Computed values

Calculations on half-Heusler ZrNiGe (F-43m) (temperature: 300, doping: 20) with r2SCAN with spin-orbit coupling yield a conductivity mass with 10²⁰ electrons per cm³ at 300 K of 0.69 mₑ, a peak power factor with electrons at 300 K for 10 fs of 17.7 μW/(cm K²), a peak power factor with electrons at 300 K for 10 fs along the best axis of 17.7 μW/(cm K²), a conductivity mass with 10²⁰ holes per cm³ at 300 K of 0.91 mₑ, a peak power factor with holes at 300 K for 10 fs of 20.8 μW/(cm K²) and a peak power factor with holes at 300 K for 10 fs along the best axis of 20.8 μW/(cm K²).